Simulation summary

Heusler MnCo2Si [Fm-3m], (110) surface, 7.9 Å film by DFT (PBEsol) => surface energy 2.5 J/m^2
sinoite (Si2N2O), (010) facet, 8.2 Å slab by RPBE (remark: doubtful: it includes the strain energy of another functional's geometry) => surface energy 1.9 J/m^2
(110)-oriented ordered Sr0.5Ca0.5Te surface [P4/mmm], 16.2 Å slab by DFT-LDA (remark: doubtful: it includes the strain energy of another functional's geometry) => surface energy 0.4 J/m^2
(101)-oriented Bi2O2Se surface [I4/mmm], 11.1 Å slab by DFT (PBEsol) => surface energy 0.5 J/m^2
(11-20)-oriented WC-type MoN surface [P-6m2], 4.3 Å slab by DFT (PBEsol) (remark: doubtful: it includes the strain energy of another functional's geometry) => surface energy 2.5 J/m^2
(001)-oriented fcc Zr surface, 4.5 Å slab by EAM (force field) => surface energy 1.4 J/m^2; vs measured: Zr (α (hcp), P63/mmc): mean surface energy = 1.9 J/m²
Cd3SeTe2 [P3m1], (11-20) surface, 6.9 Å film by MACE-MPA-0 (machine-learned potential) => surface energy 0.2 J/m^2
(100)-oriented CoCu surface [C2/m], 8.2 Å slab by MACE-MPA-0 (machine-learned potential) => surface energy 1.6 J/m^2
(110)-oriented Pt2Mo-type VNi2 surface [Immm], 8.1 Å slab by DFT (PBEsol) => surface energy 2.6 J/m^2
(010)-oriented ordered In0.75Ga0.25P0.5As0.5 surface [Cm], 8.3 Å slab by PET-OMat-S (machine-learned potential) => surface energy 0.5 J/m^2
In6As5Sb [Cm], (010) surface, 6.5 Å film by PET-OMAD-S (machine-learned potential) => surface energy 0.5 J/m^2
(11-20)-oriented Cr2NCl surface [P3m1], 7.8 Å slab by DFT (PBE) (remark: doubtful: it includes the strain energy of another functional's geometry) => surface energy 0.6 J/m^2
(010)-oriented Zr2Ti2VN5 surface [Immm], 4.4 Å slab by DFT (PBE) (remark: not the ground state) => surface energy 1.2 J/m^2
(010)-oriented PbZnS2 surface [Cm], 3.8 Å slab by PET-OMAD-S (machine-learned potential) (remark: doubtful: the cells may differ in a second way, such as a distortion that only some of them made, so their differences needn't come from the stated change) => surface energy 0.1 J/m^2
(010)-oriented β-Ga2Se3 surface, 6.0 Å slab by PET-OMAD-S (machine-learned potential) => surface energy 0.4 J/m^2
(001)-oriented KO4Cl surface [Pnma], 3.6 Å slab by DFT (PBE) (remark: doubtful: it includes the strain energy of another functional's geometry) => surface energy 0.1 J/m^2